formula; system; method; remark; In 3d5/2 binding energy (referenced to the vacuum level of the adsorbate-free surface, calibrated to one measured line) [eV]
hydroxylated (-111) surface of monoclinic HfO2 (2.3 terminal OH/nm², 2.3 bridging OH/nm², 2.3 H2O/nm²); "In atom (in C2H6In; bonded to 2 C, and to 2 O of the surface) of the adsorbed product of the step O-H* + InMe3 → O-InMe2* + CH4, 0.76 nm⁻² coverage"; r²SCAN ΔSCF on r²SCAN+rVV10 geometries; "its lab check passed, but had no case like this; its calibration, in a metal, may not carry over; the product may have lower forms"; 449.45